Relaxed structures from a DFT study of the aqueous cleavage of the Si-O bond of SiF3-OSiF3 (a cluster model of SiO2) by H3PO4; 3 further explicit waters

They can include metastable forms and fragments. Learned potentials proposed many of the starting structures.

The reactants' complex (6 F, 9 H, 8 O, 1 P and 2 Si atoms, singlet), relaxed in B3LYP-D4 in a continuum of water:
26
pbc="F F F"
F -3.032 -1.001 -0.108
Si -2.446 -0.401 -1.448
F -3.6 -0.67 -2.512
F -1.238 -1.262 -1.994
O -2.248 1.196 -1.474
Si -1.404 2.392 -0.805
F 0.134 2.44 -1.168
F -1.654 2.653 0.734
F -1.985 3.706 -1.495
O -0.02 -1.776 1.698
P -0.28 -0.244 1.585
O -1.536 0.034 2.494
O 0.888 0.544 2.254
O -0.562 0.199 0.184
O 1.571 -2.779 -0.022
O 3.032 0.743 0.88
O 1.794 -0.371 -1.277
H 0.617 -2.202 1.002
H -1.45 -0.213 3.432
H 1.763 0.643 1.712
H 1.736 -2.012 -0.623
H 1.131 -3.449 -0.569
H 3.288 1.668 0.737
H 2.737 0.409 -0.004
H 0.901 -0.083 -0.992
H 1.865 -0.163 -2.221

The products' complex (6 F, 9 H, 8 O, 1 P and 2 Si atoms, singlet), relaxed in B3LYP-D4 in a continuum of water:
26
pbc="F F F"
F -3.182 -0.644 2.785
Si -2.071 -0.248 1.72
F -0.669 -0.479 2.43
F -2.181 -1.348 0.581
O -2.341 1.237 1.249
Si -0.154 -0.47 -2.066
F -0.795 -1.028 -3.521
F -1.494 0.407 -1.792
F 1.033 0.307 -2.864
O 1.472 1.603 1.208
P 1.76 0.365 0.292
O 0.481 0.11 -0.513
O 2.948 0.748 -0.687
O 2.238 -0.794 1.106
O 0.95 -2.884 0.698
O -0.592 2.992 0.352
O 0.045 -2.043 -1.525
H 0.244 -3.005 1.359
H -0.588 3.104 -0.613
H 2.769 1.485 -1.298
H 0.511 -2.613 -0.195
H 0.728 2.202 0.894
H 1.517 -2.032 0.965
H -0.222 -2.73 -2.156
H -0.735 3.879 0.722
H -1.674 1.879 0.869

An intermediate (6 F, 9 H, 8 O, 1 P and 2 Si atoms, singlet), relaxed in B3LYP-D4 in a continuum of water:
26
pbc="F F F"
F -3.248 1.426 -2.39
Si -2.794 1.684 -0.893
F -1.715 2.843 -0.947
F -4.057 2.267 -0.131
O -2.259 0.332 -0.261
Si -1.565 -0.208 1.158
F -1.497 -1.779 0.537
F -1.622 1.368 1.808
F -2.491 -0.735 2.379
O 1.091 1.802 2.498
P 1.277 0.806 1.293
O 1.12 1.667 0.01
O 2.582 0.102 1.442
O 0.109 -0.235 1.304
O 0.655 -2.205 -1.094
O 2.785 -2.13 0.3
O 0.897 0.351 -2.147
H 0.191 2.179 2.556
H 1.021 1.152 -0.887
H 1.931 -2.207 -0.283
H 0.546 -2.98 -1.669
H -0.139 -2.172 -0.516
H 3.558 -2.137 -0.294
H 2.749 -1.202 0.781
H 0.123 0.596 -2.678
H 0.752 -0.586 -1.876

An intermediate (6 F, 9 H, 8 O, 1 P and 2 Si atoms, singlet), relaxed in B3LYP-D4 in a continuum of water:
26
pbc="F F F"
F -3.111 0.465 -0.154
Si -2.328 1.817 -0.492
F -1.878 1.674 -2.011
F -3.437 2.955 -0.482
O -1.175 2.141 0.515
Si 0.264 1.438 1.152
F 0.283 2.452 2.471
F 1.292 2.401 0.272
F -0.58 0.252 2.043
O -0.476 -1.639 -1.791
P 0.324 -1.242 -0.541
O -0.265 -2.013 0.695
O 1.756 -1.752 -0.847
O 0.306 0.246 -0.255
O 3.654 -0.26 0.132
O 1.836 0.62 1.84
O -2.967 -1.97 -1.695
H -1.513 -1.755 -1.735
H -0.518 -1.397 1.425
H 2.527 -1.212 -0.475
H 4.018 0.381 -0.502
H 4.42 -0.713 0.524
H 1.707 -0.106 2.474
H 2.57 0.35 1.215
H -3.355 -1.904 -2.583
H -3.352 -1.231 -1.193

The products' complex (6 F, 9 H, 8 O, 1 P and 2 Si atoms, singlet), relaxed in B3LYP-D4 in a continuum of water:
26
pbc="F F F"
F 1.466 3.284 2.882
Si 0.882 1.86 2.486
F -0.502 1.752 3.254
F 1.878 0.794 3.11
O 0.683 1.714 0.919
Si -0.338 -2.033 0.785
F -1.136 -3.43 0.89
F -0.268 -1.111 2.112
F 1.121 -2.745 1.105
O 0.977 -0.449 -2.799
P 1.433 -0.86 -1.383
O 2.39 -2.07 -1.707
O 2.083 0.187 -0.546
O 0.141 -1.412 -0.676
O -1.752 1.203 -0.299
O -1.084 0.986 -2.948
O -1.986 -1.259 0.383
H 0.132 0.168 -2.87
H 2.957 -2.362 -0.971
H 1.275 1.123 0.323
H -0.936 1.514 0.158
H -2.466 1.798 -0.02
H -0.889 1.864 -3.313
H -1.381 1.143 -2.017
H -1.964 -0.265 0.127
H -2.714 -1.394 1.014

An intermediate (6 F, 9 H, 8 O, 1 P and 2 Si atoms, singlet), relaxed in B3LYP-D4 in a continuum of water:
26
pbc="F F F"
F 4.282 1.485 0.397
Si 2.984 0.573 0.266
F 3.442 -0.683 -0.586
F 2.678 0.073 1.738
O 1.81 1.351 -0.453
Si 0.587 2.449 -0.144
F 0.755 3.973 -0.68
F -0.109 2.036 -1.677
F 1.261 2.863 1.338
O -0.526 -0.189 2.169
P -0.352 -1.501 1.341
O 0.167 -2.462 2.473
O 0.56 -1.375 0.166
O -1.765 -2.064 0.952
O -0.308 -0.554 -2.049
O -0.797 1.922 0.636
O -2.731 -1.273 -1.416
H -2.143 -1.774 0.07
H 0.321 -3.385 2.205
H 0.113 -0.907 -1.165
H -0.232 0.44 -2.02
H -1.29 -0.78 -1.948
H -0.641 0.657 1.63
H -1.526 1.661 0.051
H -3.147 -1.974 -1.946
H -3.393 -0.564 -1.349

An intermediate (6 F, 9 H, 8 O, 1 P and 2 Si atoms, singlet), relaxed in B3LYP-D4 in a continuum of water:
26
pbc="F F F"
F -0.666 0.819 3.774
Si -0.345 1.213 2.269
F 0.148 2.72 2.295
F 0.906 0.339 1.842
O -1.608 1.069 1.335
Si -2.635 -0.005 0.566
F -3.685 1.243 0.162
F -1.595 -1.308 0.955
F -3.8 -0.713 1.457
O -0.305 -1.192 -2.17
P 1.033 -0.517 -1.837
O 1.767 -0.444 -3.221
O 0.732 0.886 -1.277
O 1.917 -1.344 -0.894
O 2.531 2.255 -0.164
O -2.408 -0.384 -1.055
O 0.801 -2.563 0.95
H 0.671 -3.491 0.697
H 2.716 -0.219 -3.204
H 1.485 1.431 -0.804
H 2.874 1.823 0.636
H 2.171 3.104 0.143
H -1.169 -0.869 -1.69
H -2.885 0.19 -1.676
H -0.099 -2.171 0.997
H 1.447 -1.871 -0.085
